First-principles data

Crystal & Space group & Case & Method & Remark & Result \\
\hline
IrRu (110) surface & P4/mmm & 3.8 Å film & LDA & - & density of states N(E) averaged over approximately E$_{F}$ ± 0.2 eV 1.905 states/eV per atom \\
RuCuAl4 & P21/m & (100) surface, 12.4 Å film & PBE & - & density of states N(E) averaged over approximately E$_{F}$ ± 0.2 eV 0.465 states/eV per atom \\
C49-TiSi$_{2}$ (100) surface & - & 7.0 Å film & PBEsol & - & density of states N(E) averaged over approximately E$_{F}$ ± 0.2 eV 0.591 states/eV per atom \\
PtSnTe$_{4}$ (100) surface & C2/m & 21.9 Å film & PBE & - & density of states N(E) averaged over approximately E$_{F}$ ± 0.2 eV 0.392 states/eV per atom \\
zinc blende NbN & - & - & r2SCAN & - & density of states N(E) averaged over approximately E$_{F}$ ± 0.2 eV 0.655 states/eV per atom; mean magnitude of the group velocity on the Fermi surface 3.833 10⁵ m/s \\
MgSb2 & P21/m & (100) surface, 9.1 Å film & LDA & - & density of states N(E) averaged over approximately E$_{F}$ ± 0.2 eV 0.439 states/eV per atom \\
CaPd2As2 & I4/mmm & - & PBEsol & - & density of states N(E) averaged over approximately E$_{F}$ ± 0.2 eV 0.371 states/eV per atom \\
WC-type MoP (11$\bar{2}$0) surface & - & 6.4 Å film & PBEsol & - & density of states N(E) averaged over approximately E$_{F}$ ± 0.2 eV 0.736 states/eV per atom \\
hcp Cd (0001) surface & - & 22.6 Å film & PBE & - & density of states N(E) averaged over approximately E$_{F}$ ± 0.2 eV 0.216 states/eV per atom \\
hcp Fe & P63/mmc & (11-20) surface, 7.3 Å film & PBE & doubtful & density of states N(E) averaged over approximately E$_{F}$ ± 0.2 eV 2.175 states/eV per atom \\
Sc$_{2}$YN$_{3}$ & P$\bar{3}$m1 & - & PBEsol & - & density of states N(E) averaged over approximately E$_{F}$ ± 0.2 eV 0.028 states/eV per atom \\
FeB-type TiSi (100) surface & Pnma & 9.8 Å film & r2SCAN & - & density of states N(E) averaged over approximately E$_{F}$ ± 0.2 eV 0.511 states/eV per atom \\
MoNb & - & (100) thin film, about 8 Å thick, with Re for the outermost Mo & RPBE & doubtful & density of states N(E) averaged over approximately E$_{F}$ ± 0.2 eV 0.964 states/eV per atom \\
Ti2SiGe & Pmn21 & (100) surface, 5.5 Å film & r2SCAN & - & density of states N(E) averaged over approximately E$_{F}$ ± 0.2 eV 0.448 states/eV per atom \\
Bi$_{2}$Ca (001) surface & Cmcm & 6.8 Å film & PBEsol+D3(BJ) & doubtful & density of states N(E) averaged over approximately E$_{F}$ ± 0.2 eV 0.978 states/eV per atom \\
GaAu (100) surface & Pnma & 12.4 Å film & PBE & - & density of states N(E) averaged over approximately E$_{F}$ ± 0.2 eV 0.314 states/eV per atom \\